First-principles data

1. SiO$_{2}$ (amorphous, dried, strained exposed Si, 1.4 free OH/nm²), reaction O-H* + HfCl4 → O-HfCl3* + HCl at a full inhibitor layer of aniline (bound by aniline → C6H6N* + H*; 1.4 per nm²), 1.45 nm² cell, gas at 10 Pa: transition-state theory on r2SCAN+rVV10 (remark: not checked against measurements; one patch of a glass that a learned potential made; the slab has a lower form; with estimated vibrations) 250 °C desorption rate constant of the gaseous product, as log10(k/s⁻¹) 10.9, log10 of the fraction of impinging molecules that react at 250 °C -0.1